{"compound": "LiTi2Cl6", "space_group": "R3, No. 146", "method": "r²SCAN+U+rVV10", "volume [Å³ per atom]": 21.5}
{"compound": "LiCaBi", "space_group": "F-43m, No. 216", "method": "HSE", "volume [Å³ per atom]": 31.4}
{"compound": "GdHO", "space_group": "R-3m, No. 166", "method": "r²SCAN", "volume [Å³ per atom]": 13.3}
{"compound": "Rb2AgRuCl6", "space_group": "C2/m, No. 12", "method": "r²SCAN+rVV10", "volume [Å³ per atom]": 26.4}
{"compound": "GdBe2Si2", "space_group": "I4/mmm, No. 139", "method": "r²SCAN", "volume [Å³ per atom]": 14.9}
{"compound": "Tl2MnI4", "space_group": "Cmmm", "method": "r²SCAN+U", "volume [Å³ per atom]": 46.1}
{"compound": "LiBaP", "space_group": "P6_3/mmc, No. 194", "method": "r²SCAN", "volume [Å³ per atom]": 25.7}
{"compound": "C4H2S4", "space_group": "P1", "method": "HSE06+D3", "volume [Å³ per atom]": 15.3}
{"compound": "Sr2SbI", "space_group": "R-3m, No. 166", "method": "r²SCAN+rVV10", "volume [Å³ per atom]": 39.3}
{"compound": "Cu2NiMn3O8", "space_group": "R-3m, No. 166", "method": "r²SCAN", "volume [Å³ per atom]": 10.0}
{"compound": "LaCoAl3", "space_group": "I4mm, No. 107", "system": "NSP calculation", "method": "r²SCAN", "volume [Å³ per atom]": 19.2}
{"compound": "VBrCl", "space_group": "I41md", "method": "r²SCAN+U", "volume [Å³ per atom]": 24.5}